DFT results

PBEsol, on the structure from r²SCAN+rVV10 predicts that NaLaSnSe4 [Ama2, No. 40] has an electronic part of the relative permittivity from the PBEsol functional of 7.89.